When a Ge-for-Ga substitution adjacent to a Fe-for-Ga substitution in gallium(III) nitride (GaN) (charge +1, spin 5/2, about Cs symmetry, nucleus: Ga with 4 N at 1.93 to 1.99 Å, 3.18 Å from the atom with the most spin, mean of 2 alike) is calculated with PBEsol on HSE06 geometries, the e²qQ/h for ⁶⁹Ga is 11.6 MHz and the N↑ − N↓ in the atom's Voronoi cell is 0.014 electrons.
We ran DD-PBE0 on HSE06 geometries on a Ge-for-Ga substitution adjacent to a Be-for-Ga substitution in β-gallia [C2/m, #12] (charge +1, spin 1/2, on the Ga site with 4 O at a mean 1.84 Å and the Ga site with 4 O at a mean 1.84 Å, about C1 symmetry, nucleus: Ga with 6 O at 1.91 to 2.12 Å, 2.12 Å from the atom with the most spin) and found that its e²qQ/h for ⁶⁹Ga is 23.9 MHz and its N↑ − N↓ in the atom's Voronoi cell is -0.006 electrons.